AgPd3Zn2Si4 [C2] was studied in r²SCAN, where its mean nearest-neighbour (NN) distance of palladium for a coordination number of 9 equals 2.619 Å and its mean nearest-neighbour (NN) distance of silver for a coordination number of 9 equals 2.685 Å.